{"compound": "monoclinic Mg5Ag9", "space_group": "Cm", "method": "DFT (r2SCAN)", "heat of formation [eV atom⁻¹]": -0.1}
{"compound": "orthorhombic CuMg2O3", "space_group": "Immm", "method": "r2SCAN+U+rVV10", "heat of formation [eV atom⁻¹]": -2.2}
{"compound": "tetragonal LiReO4", "space_group": "P4_2/nmc", "method": "DFT (r2SCAN)", "heat of formation [eV atom⁻¹]": -2.0, "measured": "LiReO4 (phase not stated): formation enthalpy = -1060.4 kJ/mol (298.15 K)"}
{"compound": "tetragonal VZn2Al", "space_group": "P4/mmm", "method": "revTPSS", "heat of formation [eV atom⁻¹]": -0.2}
{"compound": "trigonal FeW18S35", "space_group": "P3m1", "method": "r2SCAN+rVV10", "heat of formation [eV atom⁻¹]": -0.8}
{"compound": "monoclinic YBi15O24", "space_group": "Pm", "method": "r2SCAN+rVV10", "heat of formation [eV atom⁻¹]": -1.5}
{"compound": "orthorhombic YIr3", "space_group": "Pbcm", "method": "DFT (r2SCAN)", "heat of formation [eV atom⁻¹]": -0.7}
{"compound": "FeSbO3", "space_group": "P21/c", "method": "r2SCAN+U", "heat of formation [eV atom⁻¹]": -1.5}
{"compound": "rhombohedral Rb6OSeF2", "space_group": "R-3", "method": "DFT (r2SCAN)", "heat of formation [eV atom⁻¹]": -1.8}
{"compound": "monoclinic Mg2TaN3", "space_group": "C2/c", "method": "DFT (r2SCAN)", "heat of formation [eV atom⁻¹]": -1.3}
{"compound": "pyrite-type CdSe2", "space_group": "Pa-3", "method": "r2SCAN+rVV10", "heat of formation [eV atom⁻¹]": -0.5}
{"compound": "orthorhombic Co2NiGe3", "space_group": "Pnma", "method": "DFT (r2SCAN)", "heat of formation [eV atom⁻¹]": -0.1}
{"compound": "trigonal TaPt2", "space_group": "P-3m1", "method": "DFT (r2SCAN)", "heat of formation [eV atom⁻¹]": -0.2}
{"compound": "monoclinic LiCd3InS5", "space_group": "Pm", "method": "HSE06+D3", "heat of formation [eV atom⁻¹]": -0.8}
{"compound": "trigonal SiOS3", "space_group": "P3_1", "method": "r2SCAN+rVV10", "heat of formation [eV atom⁻¹]": -1.0}
{"compound": "monoclinic Ti11IrO24", "space_group": "C2", "method": "r2SCAN+U", "heat of formation [eV atom⁻¹]": -3.1}